amorphous SiO2 with 4.1 OH per nm², trimethylamine adsorbed, 1.45 nm² cell by ωB97M-V//r2SCAN+rVV10 (remark: not checked against measurements; one patch of a glass that a learned potential made; the slab has a lower form) -> adsorption energy of the intact molecule, negative when bound -0.93 eV